Calculated properties

Task: estimate the r2SCAN+rVV10 result for AlCr4CuTe8 (space group #216).
Answer: net magnetic moment μ 0.0 μ_B/atom